DFT results

Q: What does PBEsol give for indium gallium aluminum nitride (In2GaAl3N6) [Cm, no. 8] (ε_[100] = +1.2%, uniaxial) (remark: doubtful)?
A: The mh* (harmonic average over directions) is 0.579 m_0.

Task: estimate the PBE result for ordered Ga0.5Al0.5P [P3m1, no. 156] (ε_[11-20] = +0.75%, uniaxial).
Answer: mh* (harmonic average over directions) 0.310 m_0, ΔE vs. the undeformed cell 0.437 meV/atom and longitudinal stress in uniaxial tension (+) or compression (−) 0.953 GPa